Simulation summary

| formula | space group | functional | remark | energy of mixing from Cs4WSeO6 and Rb4WSeO6 in the P3 structure [meV/atom] |
|---|---|---|---|---|
| trigonal Cs₂Rb₂WSeO₆ | P3 | LAK | doubtful: it includes the strain energy of another functional's geometry | 5.360 |